harmonic transition-state theory on RPBE//rev-vdW-DF2 predicts that the reaction H2O* → OH* + H* on Rh(211) precovered with 1.7 (MeCp) per nm² (1.78 nm² cell) (remark: the layer rearranges into a lower form than its reference; the layer has a lower arrangement that the search missed; counts from the reactant's rearranged layer) has a log10 of the forward rate constant in s⁻¹ (200 °C) of 5.5, a log10 of the forward rate constant in s⁻¹ (300 °C) of 6.7 and a log10 of the forward rate constant in s⁻¹ (400 °C) of 7.6.
harmonic transition-state theory on RPBE//rev-vdW-DF2 gives the reaction NiCp(NO)* → Ni(NO)* + (Cp)* on Ni-terminated δ-Ni2Si(100) (axes b < a < c) (remark: an adsorbate's ring lies on the surface, and has nearly left its metal) a log10 of the forward rate constant in s⁻¹ (200 °C) of 2.5, a log10 of the forward rate constant in s⁻¹ (300 °C) of 4.4 and a log10 of the forward rate constant in s⁻¹ (400 °C) of 5.7.